Calculated properties

With r²SCAN+D3(BJ), we obtain for a 2D form of ordered MoSSe$_{0.5}$Te$_{0.5}$ (Pm) (2 layers) (remark: doubtful) an ionisation energy of 4.6 eV.

Calculations on CuPd$_2$Fe (I4/mmm) with PET-OMat-S (machine-learned potential) yield a formation enthalpy of -0.1 eV atom⁻¹.

Calculations on the Al$_5$Pd$_2$Zr (100) surface (I4/mmm) (4.1 Å film) with EAM (force field) yield a surface energy of 1.2 J/m^2.

Calculations on the Ni$_2$SrF$_6$ (11-20) surface (P-31m) (5.2 Å film) with HSE yield a surface energy of 0.6 J/m^2.